Crystal	Case	Method	Remark	Result
pair of neutral P and Ge atoms in vacuum	P → Ge (at rest), vs. E_lab, classical scattering on the repulsive part of V(r), lowest state found	scalar-relativistic r²SCAN	not checked against measurements	nuclear contribution to the stopping cross section at 143 eV 195 eV Å²; nuclear contribution to the stopping cross section at 428 eV 339 eV Å²; nuclear contribution to the stopping cross section at 1426 eV 583 eV Å²; nuclear contribution to the stopping cross section at 4279 eV 818 eV Å²
pair of neutral Ni and In atoms in vacuum	Ni → In (at rest), vs. E_lab, classical scattering on the repulsive part of V(r), lowest state found	scalar-relativistic r²SCAN	not checked against measurements	nuclear contribution to the stopping cross section at 151 eV 292 eV Å²; nuclear contribution to the stopping cross section at 453 eV 554 eV Å²; nuclear contribution to the stopping cross section at 1511 eV 995 eV Å²; nuclear contribution to the stopping cross section at 4534 eV 1610 eV Å²
pair of neutral Ne and Br atoms in vacuum	Ne → Br (at rest), vs. E_lab, classical scattering on the repulsive part of V(r), lowest state found	scalar-relativistic r²SCAN	not checked against measurements	nuclear contribution to the stopping cross section at 125 eV 115 eV Å²; nuclear contribution to the stopping cross section at 376 eV 205 eV Å²; nuclear contribution to the stopping cross section at 1253 eV 334 eV Å²; nuclear contribution to the stopping cross section at 3758 eV 452 eV Å²
an isolated pair of neutral Sc and La atoms	lowest electronic state found, classical scattering by the repulsive part of the potential, Sc striking La at rest, by laboratory energy	scalar-relativistic r²SCAN	not checked against measurements	nuclear contribution to the stopping cross section at 132 eV 227 eV Å²; nuclear contribution to the stopping cross section at 397 eV 417 eV Å²; nuclear contribution to the stopping cross section at 1324 eV 714 eV Å²; nuclear contribution to the stopping cross section at 3971 eV 1100 eV Å²
pair of neutral Na and Xe atoms in vacuum	Na → Xe (at rest), vs. E_lab, classical scattering on the repulsive part of V(r), lowest state found	scalar-relativistic r²SCAN	not checked against measurements; the basis may hold a barely bound electron too tightly	nuclear contribution to the stopping cross section at 3525 eV 470 eV Å²
an isolated pair of neutral O and Mo atoms	lowest electronic state found, classical scattering by the repulsive part of the potential, Mo striking O at rest, by laboratory energy	scalar-relativistic r²SCAN	not checked against measurements	nuclear contribution to the stopping cross section at 700 eV 427 eV Å²; nuclear contribution to the stopping cross section at 2099 eV 806 eV Å²; nuclear contribution to the stopping cross section at 6997 eV 1370 eV Å²; nuclear contribution to the stopping cross section at 20992 eV 1850 eV Å²
pair of neutral Cr and Y atoms in vacuum	Y → Cr (at rest), vs. E_lab, classical scattering on the repulsive part of V(r), lowest state found	scalar-relativistic r²SCAN	not checked against measurements	nuclear contribution to the stopping cross section at 271 eV 475 eV Å²; nuclear contribution to the stopping cross section at 813 eV 905 eV Å²; nuclear contribution to the stopping cross section at 2710 eV 1660 eV Å²; nuclear contribution to the stopping cross section at 8130 eV 2510 eV Å²
pair of neutral Pd and Au atoms in vacuum	Pd → Au (at rest), vs. E_lab, classical scattering on the repulsive part of V(r), lowest state found	scalar-relativistic r²SCAN	not checked against measurements	nuclear contribution to the stopping cross section at 154 eV 381 eV Å²; nuclear contribution to the stopping cross section at 462 eV 750 eV Å²; nuclear contribution to the stopping cross section at 1540 eV 1460 eV Å²; nuclear contribution to the stopping cross section at 4621 eV 2480 eV Å²
an isolated pair of neutral Ni and Br atoms	lowest electronic state found, classical scattering by the repulsive part of the potential, Ni striking Br at rest, by laboratory energy	scalar-relativistic r²SCAN	not checked against measurements	nuclear contribution to the stopping cross section at 173 eV 307 eV Å²; nuclear contribution to the stopping cross section at 520 eV 590 eV Å²; nuclear contribution to the stopping cross section at 1735 eV 1100 eV Å²; nuclear contribution to the stopping cross section at 5204 eV 1680 eV Å²
pair of neutral Li and Na atoms in vacuum	Li → Na (at rest), vs. E_lab, classical scattering on the repulsive part of V(r), lowest state found	scalar-relativistic r²SCAN	not checked against measurements	nuclear contribution to the stopping cross section at 130 eV 57.2 eV Å²; nuclear contribution to the stopping cross section at 391 eV 74.4 eV Å²; nuclear contribution to the stopping cross section at 1302 eV 77.3 eV Å²; nuclear contribution to the stopping cross section at 3906 eV 70.4 eV Å²
pair of neutral Y and Sb atoms in vacuum	Y → Sb (at rest), vs. E_lab, classical scattering on the repulsive part of V(r), lowest state found	scalar-relativistic r²SCAN	not checked against measurements	nuclear contribution to the stopping cross section at 173 eV 467 eV Å²; nuclear contribution to the stopping cross section at 519 eV 861 eV Å²; nuclear contribution to the stopping cross section at 1730 eV 1580 eV Å²; nuclear contribution to the stopping cross section at 5191 eV 2510 eV Å²
pair of neutral Mn and Zr atoms in vacuum	Zr → Mn (at rest), vs. E_lab, classical scattering on the repulsive part of V(r), lowest state found	scalar-relativistic r²SCAN	not checked against measurements	nuclear contribution to the stopping cross section at 266 eV 441 eV Å²; nuclear contribution to the stopping cross section at 798 eV 871 eV Å²; nuclear contribution to the stopping cross section at 2660 eV 1670 eV Å²; nuclear contribution to the stopping cross section at 7981 eV 2570 eV Å²
an isolated pair of neutral V and Ir atoms	lowest electronic state found, classical scattering by the repulsive part of the potential, Ir striking V at rest, by laboratory energy	scalar-relativistic r²SCAN	not checked against measurements	nuclear contribution to the stopping cross section at 477 eV 627 eV Å²; nuclear contribution to the stopping cross section at 1432 eV 1250 eV Å²; nuclear contribution to the stopping cross section at 4773 eV 2430 eV Å²; nuclear contribution to the stopping cross section at 14320 eV 3980 eV Å²
pair of neutral Hf and Re atoms in vacuum	Re → Hf (at rest), vs. E_lab, classical scattering on the repulsive part of V(r), lowest state found	scalar-relativistic r²SCAN	not checked against measurements	nuclear contribution to the stopping cross section at 204 eV 502 eV Å²; nuclear contribution to the stopping cross section at 613 eV 1040 eV Å²; nuclear contribution to the stopping cross section at 2043 eV 2140 eV Å²; nuclear contribution to the stopping cross section at 6130 eV 3840 eV Å²
pair of neutral S and Sc atoms in vacuum	S → Sc (at rest), vs. E_lab, classical scattering on the repulsive part of V(r), lowest state found	scalar-relativistic r²SCAN	not checked against measurements	nuclear contribution to the stopping cross section at 171 eV 273 eV Å²; nuclear contribution to the stopping cross section at 514 eV 484 eV Å²; nuclear contribution to the stopping cross section at 1713 eV 730 eV Å²; nuclear contribution to the stopping cross section at 5139 eV 959 eV Å²
an isolated pair of neutral C and Y atoms	lowest electronic state found, classical scattering by the repulsive part of the potential, Y striking C at rest, by laboratory energy	scalar-relativistic r²SCAN	not checked against measurements	nuclear contribution to the stopping cross section at 840 eV 437 eV Å²; nuclear contribution to the stopping cross section at 2521 eV 766 eV Å²; nuclear contribution to the stopping cross section at 8402 eV 1170 eV Å²; nuclear contribution to the stopping cross section at 25206 eV 1510 eV Å²
an isolated pair of neutral Ca and Os atoms	lowest electronic state found, classical scattering by the repulsive part of the potential, Os striking Ca at rest, by laboratory energy	scalar-relativistic r²SCAN	not checked against measurements	nuclear contribution to the stopping cross section at 575 eV 671 eV Å²; nuclear contribution to the stopping cross section at 1724 eV 1300 eV Å²; nuclear contribution to the stopping cross section at 5746 eV 2450 eV Å²; nuclear contribution to the stopping cross section at 17239 eV 3870 eV Å²
an isolated pair of neutral Co and Ag atoms	lowest electronic state found, classical scattering by the repulsive part of the potential, Ag striking Co at rest, by laboratory energy	scalar-relativistic r²SCAN	not checked against measurements	nuclear contribution to the stopping cross section at 283 eV 531 eV Å²; nuclear contribution to the stopping cross section at 849 eV 991 eV Å²; nuclear contribution to the stopping cross section at 2830 eV 1820 eV Å²; nuclear contribution to the stopping cross section at 8491 eV 2970 eV Å²
an isolated pair of neutral Mo and Lu atoms	lowest electronic state found, classical scattering by the repulsive part of the potential, Lu striking Mo at rest, by laboratory energy	scalar-relativistic r²SCAN	not checked against measurements	nuclear contribution to the stopping cross section at 282 eV 605 eV Å²; nuclear contribution to the stopping cross section at 847 eV 1210 eV Å²; nuclear contribution to the stopping cross section at 2824 eV 2390 eV Å²; nuclear contribution to the stopping cross section at 8471 eV 4030 eV Å²
pair of neutral Mg and In atoms in vacuum	In → Mg (at rest), vs. E_lab, classical scattering on the repulsive part of V(r), lowest state found	scalar-relativistic r²SCAN	not checked against measurements	nuclear contribution to the stopping cross section at 572 eV 612 eV Å²; nuclear contribution to the stopping cross section at 1717 eV 1110 eV Å²; nuclear contribution to the stopping cross section at 5724 eV 1820 eV Å²; nuclear contribution to the stopping cross section at 17172 eV 2590 eV Å²
pair of neutral Rh and Lu atoms in vacuum	Lu → Rh (at rest), vs. E_lab, classical scattering on the repulsive part of V(r), lowest state found	scalar-relativistic r²SCAN	not checked against measurements	nuclear contribution to the stopping cross section at 270 eV 583 eV Å²; nuclear contribution to the stopping cross section at 810 eV 1190 eV Å²; nuclear contribution to the stopping cross section at 2700 eV 2380 eV Å²; nuclear contribution to the stopping cross section at 8101 eV 4050 eV Å²
pair of neutral Sn and Ir atoms in vacuum	Ir → Sn (at rest), vs. E_lab, classical scattering on the repulsive part of V(r), lowest state found	scalar-relativistic r²SCAN	not checked against measurements	nuclear contribution to the stopping cross section at 262 eV 691 eV Å²; nuclear contribution to the stopping cross section at 786 eV 1370 eV Å²; nuclear contribution to the stopping cross section at 2619 eV 2640 eV Å²; nuclear contribution to the stopping cross section at 7858 eV 4470 eV Å²
pair of neutral Cu and Rb atoms in vacuum	Rb → Cu (at rest), vs. E_lab, classical scattering on the repulsive part of V(r), lowest state found	scalar-relativistic r²SCAN	not checked against measurements	nuclear contribution to the stopping cross section at 234 eV 438 eV Å²; nuclear contribution to the stopping cross section at 703 eV 824 eV Å²; nuclear contribution to the stopping cross section at 2345 eV 1560 eV Å²; nuclear contribution to the stopping cross section at 7035 eV 2430 eV Å²
pair of neutral Ti and Cs atoms in vacuum	Cs → Ti (at rest), vs. E_lab, classical scattering on the repulsive part of V(r), lowest state found	scalar-relativistic r²SCAN	not checked against measurements	nuclear contribution to the stopping cross section at 378 eV 718 eV Å²; nuclear contribution to the stopping cross section at 1133 eV 1300 eV Å²; nuclear contribution to the stopping cross section at 3777 eV 2200 eV Å²; nuclear contribution to the stopping cross section at 11330 eV 3370 eV Å²
pair of neutral Cl and Rb atoms in vacuum	Cl → Rb (at rest), vs. E_lab, classical scattering on the repulsive part of V(r), lowest state found	scalar-relativistic r²SCAN	not checked against measurements	nuclear contribution to the stopping cross section at 141 eV 248 eV Å²; nuclear contribution to the stopping cross section at 424 eV 431 eV Å²; nuclear contribution to the stopping cross section at 1415 eV 680 eV Å²; nuclear contribution to the stopping cross section at 4244 eV 972 eV Å²
pair of neutral Pd and Sb atoms in vacuum	Pd → Sb (at rest), vs. E_lab, classical scattering on the repulsive part of V(r), lowest state found	scalar-relativistic r²SCAN	not checked against measurements	nuclear contribution to the stopping cross section at 187 eV 496 eV Å²; nuclear contribution to the stopping cross section at 562 eV 979 eV Å²; nuclear contribution to the stopping cross section at 1874 eV 1830 eV Å²; nuclear contribution to the stopping cross section at 5622 eV 3000 eV Å²
pair of neutral Se and Sr atoms in vacuum	Sr → Se (at rest), vs. E_lab, classical scattering on the repulsive part of V(r), lowest state found	scalar-relativistic r²SCAN	not checked against measurements	nuclear contribution to the stopping cross section at 211 eV 499 eV Å²; nuclear contribution to the stopping cross section at 633 eV 897 eV Å²; nuclear contribution to the stopping cross section at 2110 eV 1560 eV Å²; nuclear contribution to the stopping cross section at 6329 eV 2470 eV Å²
pair of neutral Ne and Hf atoms in vacuum	Ne → Hf (at rest), vs. E_lab, classical scattering on the repulsive part of V(r), lowest state found	scalar-relativistic r²SCAN	not checked against measurements	nuclear contribution to the stopping cross section at 111 eV 66.0 eV Å²; nuclear contribution to the stopping cross section at 334 eV 118 eV Å²; nuclear contribution to the stopping cross section at 1113 eV 206 eV Å²; nuclear contribution to the stopping cross section at 3339 eV 307 eV Å²
pair of neutral K and Lu atoms in vacuum	Lu → K (at rest), vs. E_lab, classical scattering on the repulsive part of V(r), lowest state found	scalar-relativistic r²SCAN	not checked against measurements	nuclear contribution to the stopping cross section at 548 eV 704 eV Å²; nuclear contribution to the stopping cross section at 1643 eV 1270 eV Å²; nuclear contribution to the stopping cross section at 5475 eV 2270 eV Å²; nuclear contribution to the stopping cross section at 16425 eV 3550 eV Å²
an isolated pair of neutral S and I atoms	lowest electronic state found, classical scattering by the repulsive part of the potential, I striking S at rest, by laboratory energy	scalar-relativistic r²SCAN	not checked against measurements	nuclear contribution to the stopping cross section at 496 eV 735 eV Å²; nuclear contribution to the stopping cross section at 1488 eV 1300 eV Å²; nuclear contribution to the stopping cross section at 4958 eV 2170 eV Å²; nuclear contribution to the stopping cross section at 14875 eV 3110 eV Å²
pair of neutral Na and Ca atoms in vacuum	Na → Ca (at rest), vs. E_lab, classical scattering on the repulsive part of V(r), lowest state found	scalar-relativistic r²SCAN	not checked against measurements	nuclear contribution to the stopping cross section at 157 eV 215 eV Å²; nuclear contribution to the stopping cross section at 472 eV 327 eV Å²; nuclear contribution to the stopping cross section at 1574 eV 501 eV Å²; nuclear contribution to the stopping cross section at 4721 eV 623 eV Å²
pair of neutral P and Ru atoms in vacuum	Ru → P (at rest), vs. E_lab, classical scattering on the repulsive part of V(r), lowest state found	scalar-relativistic r²SCAN	not checked against measurements	nuclear contribution to the stopping cross section at 426 eV 555 eV Å²; nuclear contribution to the stopping cross section at 1279 eV 1050 eV Å²; nuclear contribution to the stopping cross section at 4263 eV 1780 eV Å²; nuclear contribution to the stopping cross section at 12789 eV 2570 eV Å²